Simulation summary

## interstitial O in a TiN(001)/a-HfO2/TiN(001) stack, d = 1.9 Å from the electrode's outermost plane, interface 2, 8.6×10¹³ cm^-2
HSE results
remark: one site in one model; the defect moves or rebonds away from this site; includes a wider rearrangement of the stack; not checked against measurements
E_f(EF,electrode) relative to molecular O2: -4.48 eV